Calculated properties

| crystal | symmetry | case | functional | remark | result |
|---|---|---|---|---|---|
| InAlSc$_{2}$Y$_{2}$As$_{6}$ | P2/m | - | r2SCAN | - | ΔE$_{f}$ -1.09 eV per atom |
| AlB3N3As | P3m1 | - | GFN1-xTB (tight binding) | - | compression modulus 71 GPa |
| InCa | Pm$\bar{3}$m | uniaxial strain ε = -2% along [111] | r2SCAN | - | V/N 28.0 Å^3/atom |
| FeSb2 | Fmmm | - | LDA (VWN) | not the ground state | density of states within about 0.4 eV of the Fermi energy 1.045 states/eV per atom; largest local spin magnetic moment μ$_{spin}$ 2.042 μB |